HSE06 gives GaMnV (space group I4mm, No. 107) a N(E) within ~0.2 eV of E_F of 0.585 states/eV per atom and an average v_F of 4.041 10⁵ m/s.

TM predicts that Sn3Mg4 (space group Immm, No. 71) (external pressure of 0.5 GPa) has a N(E) within ~0.2 eV of E_F of 0.407 states/eV per atom.

PBEsol predicts that Zn2CdCuO4 (space group P3m1, No. 156) has a N(E) within ~0.2 eV of E_F of 0.520 states/eV per atom, a spin polarization near E_F of -24.84 % and a max. atomic spin moment m_s of 0.151 Bohr magnetons.

LDA predicts that Co2IrRu3Nb2 (space group Pmm2, No. 25) (external pressure of 5 GPa) has a N(E) within ~0.2 eV of E_F of 0.984 states/eV per atom.

mBEEF predicts that CuRh2Hf (space group P4/mmm, No. 123) has a N(E) within ~0.2 eV of E_F of 0.824 states/eV per atom and an average v_F of 2.975 10⁵ m/s.

r2SCAN predicts that Ir3MoZr4 (space group I4/mmm, No. 139) has a N(E) within ~0.2 eV of E_F of 0.406 states/eV per atom.

rev-vdW-DF2 predicts that Sn5SiC4 (space group R3m) (at 4 GPa) (remark: doubtful: the k-mesh, or the interpolation on it, may be too coarse) has a N(E) within ~0.2 eV of E_F of 0.381 states/eV per atom.

r2SCAN predicts that Al2WCo2 (space group I4/mmm, No. 139) has a N(E) within ~0.2 eV of E_F of 0.581 states/eV per atom, a spin polarization near E_F of -56.86 % and a max. atomic spin moment m_s of 1.578 Bohr magnetons.

optB86b-vdW gives Sn8AuCu (space group C222, No. 21) (+1.6% biaxial strain parallel to (010)) a N(E) within ~0.2 eV of E_F of 0.475 states/eV per atom.

PBEsol gives ordered Cs0.5Rb1.5PbSb2 (space group Amm2, No. 38) (remark: doubtful) a N(E) within ~0.2 eV of E_F of 0.732 states/eV per atom.

HSE06 predicts that BiPtTb (space group F-43m, No. 216) has a N(E) within ~0.2 eV of E_F of 0.014 states/eV per atom and a max. atomic spin moment m_s of 5.936 Bohr magnetons.

LDA predicts that ordered GaTe0.5S0.5 (space group P4/mmm, No. 123) has a N(E) within ~0.2 eV of E_F of 0.355 states/eV per atom and an average v_F of 8.847 10⁵ m/s.

vdW-DF2 predicts that AgRh2 (space group P-3m1, No. 164) has a N(E) within ~0.2 eV of E_F of 1.199 states/eV per atom and an average v_F of 3.569 10⁵ m/s.

r2SCAN gives Mo3Ti2 (space group R-3m, No. 166) (in the V2Mo3 lattice) a N(E) within ~0.2 eV of E_F of 0.831 states/eV per atom.

rSCAN predicts that MoGa (space group Pm-3m) has a N(E) within ~0.2 eV of E_F of 0.904 states/eV per atom and an average v_F of 5.493 10⁵ m/s.

HSE06 gives Al3Ru2 (space group I4/mmm, No. 139) (uniaxial strain ∥ [100]: -1.5%) a N(E) within ~0.2 eV of E_F of 0.184 states/eV per atom.

r2SCAN gives ScGdSi (space group I4/mmm, No. 139) a N(E) within ~0.2 eV of E_F of 0.449 states/eV per atom, a spin polarization near E_F of 52.40 % and a max. atomic spin moment m_s of 7.023 Bohr magnetons.

optB88-vdW+SOC gives GaCo4 (space group I4/m, No. 87) a N(E) within ~0.2 eV of E_F of 1.378 states/eV per atom, a max. atomic spin moment m_s of 1.261 Bohr magnetons and a highest atom-resolved orbital moment m_L in absolute value of 0.066 Bohr magnetons.

r2SCAN+rVV10 gives Zr4TiMg5 (space group P4/mmm) (-1% biaxial strain in the (001) plane) a N(E) within ~0.2 eV of E_F of 0.598 states/eV per atom.

PBEsol predicts that Ga2NAs (space group R3m, No. 160) has a N(E) within ~0.2 eV of E_F of 0.130 states/eV per atom.

PBEsol predicts that CoLaSi2 (space group Cmcm, No. 63) (in the LaCoGe2 lattice) has a N(E) within ~0.2 eV of E_F of 0.634 states/eV per atom.

BEEF-vdW predicts that InSc2Ni (space group P4/mmm) has a N(E) within ~0.2 eV of E_F of 0.635 states/eV per atom and an average v_F of 4.204 10⁵ m/s.

PBEsol gives Sr4AgCu3 (space group Pmm2) (+1% uniaxial strain along [100], other dimensions held) a N(E) within ~0.2 eV of E_F of 0.553 states/eV per atom, a strain-induced change in total energy of 0.277 meV/atom and a σ_uniaxial (tensile > 0) of 0.448 GPa.

PBEsol+SOC predicts that GaAg2Zr (space group Fm-3m, No. 225) has a N(E) within ~0.2 eV of E_F of 0.334 states/eV per atom.